Calculated properties

We ran transition-state theory on rev-vdW-DF2//r2SCAN+rVV10 (no better than guessing on published processes) on the initial uptake of HfCl4 after the inhibitor acetylacetone (enol) (100 Pa; a layer with a one-molecule gap in each cell wherever it stays) on Cu(111) (bare) versus SiOCH, represented by methylated amorphous SiO2 with 2.8 Si–CH3 and 1.4 OH per nm² (p_precursor = 10 Pa) (remark: this method missed its lab check on sticking probabilities; first steps on ideal surfaces, not a film's selectivity; one patch of a glass that a learned potential made; the limits are for a further step that takes 1 s or no time; the slab may have a lower form; this approach missed its lab check on selectivity; uptake on Cu(111) may be too high) and found that its lower limit of the common logarithm of the Cu(111)-to-SiOCH uptake-rate ratio at 150 °C is -7.3, its lower limit of the common logarithm of the Cu(111)-to-SiOCH uptake-rate ratio at 250 °C is -8.1, its lower limit of the common logarithm of the Cu(111)-to-SiOCH uptake-rate ratio at 350 °C is -8.7, its upper bound for the uptake rate on Cu(111) relative to that on SiOCH, as log10, at 150 °C is 1.5, its upper bound for the uptake rate on Cu(111) relative to that on SiOCH, as log10, at 250 °C is 2.0 and its upper bound for the uptake rate on Cu(111) relative to that on SiOCH, as log10, at 350 °C is 2.3.